compound & symmetry & functional & result \\
\hline
Ra3SiO & #62 & r2SCAN+rVV10 & ρ_calc 7.16 g/cc; energy relative to the most stable decomposition products 19 meV atom⁻¹; atomization energy per atom 3.79 eV per atom \\
Ti2TcAl & #63 & r2SCAN meta-GGA & ρ_calc 5.95 g/cc; energy relative to the most stable decomposition products -24 meV atom⁻¹; density of states at the Fermi energy 0.28 per eV per atom \\
Si9O4N7 & #4 & r2SCAN meta-GGA & ρ_calc 2.74 g/cc; energy relative to the most stable decomposition products 32 meV atom⁻¹; atomization energy per atom 6.01 eV per atom \\
K3GdI6 & C2 & r2SCAN+rVV10 & ρ_calc 3.69 g/cc; energy relative to the most stable decomposition products 38 meV atom⁻¹; atomization energy per atom 3.20 eV per atom \\
Sc5Pt3 & P63/mcm & r2SCAN meta-GGA & ρ_calc 8.66 g/cc; energy relative to the most stable decomposition products 29 meV atom⁻¹; atomization energy per atom 5.73 eV per atom; density of states at the Fermi energy 0.91 per eV per atom \\
Zr5AgHg2 & I4/mcm & r2SCAN meta-GGA & ρ_calc 9.25 g/cc; energy relative to the most stable decomposition products 64 meV atom⁻¹; atomization energy per atom 4.16 eV per atom; density of states at the Fermi energy 0.72 per eV per atom \\
Si2C2H & P3m1 & r2SCAN+rVV10 & ρ_calc 2.65 g/cc; energy relative to the most stable decomposition products 30 meV atom⁻¹; atomization energy per atom 5.74 eV per atom \\
Ca3SbBO3 & P63/mmc & r2SCAN meta-GGA & ρ_calc 3.43 g/cc; energy relative to the most stable decomposition products -42 meV atom⁻¹; atomization energy per atom 5.54 eV per atom \\